| Compound | Case | Theory | Remark | Result |
|---|---|---|---|---|
| clean TiN(100) | tricarbonyl(1,3-cyclohexadiene)ruthenium adsorbed on a full inhibitor layer of acetic acid (bound by AcOH → C2H3O2* + ½ H2; 5.6 per nm²), less one molecule per cell,, 1.78 nm² cell | r²SCAN+rVV10 | - | shortest adsorbate–surface O–Ti distance (O of the adsorbate, Ti of the surface) 2.34 Å; Ru height of the precursor above the pristine layer's top heavy atom 0.7 Å; net Bader charge on the adsorbed molecule -0.03 e |
| amorphous TiO2 surface with an OH density of 4.1 nm⁻² | trimethoxy(propyl)silane adsorbed, 1.46 nm² cell | r²SCAN+rVV10 | one patch of a glass that a learned potential made | shortest adsorbate–surface O–Ti distance (O of the adsorbate, Ti of the surface) 2.36 Å; shortest adsorbate–surface O–H distance (O of the adsorbate, H of the surface) 1.58 Å; net Bader charge on the adsorbed molecule 0.09 e |